Task: estimate the MACE-MPA-0 (machine-learned potential) result for CoScSi₂Ti (010) (No. 12) (d_slab = 7.7 Å).
Answer: E_surf 2.06 J/m^2

Q: What does r2SCAN+D3(BJ)-ATM give for Au replacing Pd (Au_Pd) (next to 4 Ag, 2 Nb and 6 Pd) in Ag₂NbPd₅ (No. 139) (1 of 20 replaced)?
A: The ΔE_sub is 0.23 eV.

Task: estimate the r2SCAN+SOC result for LaPPd₂Sb (100) (No. 129) (d_slab = 4.5 Å).
Answer: work function Φ 4.37 eV

Task: estimate the HSE06 result for AlPb₂Zr₅ (101) (No. 140) (d_slab = 4.9 Å) (remark: doubtful: it includes the strain energy of another functional's geometry).
Answer: E_surf 1.56 J/m^2